Computed values

Task: estimate the r2SCAN with semicore states result for an O atom (bonded to 2 In and 1 Ga at 1.82 to 2.12 Å) in amorphous InGaZnO4 quenched at 270 K/ps (non-defective cell, melt-quench realization 6) (remark: such values missed their lab check; a learned potential made the glass).
Answer: ¹⁷O quadrupole coupling C_Q (eQV_zz/h) 5.46 MHz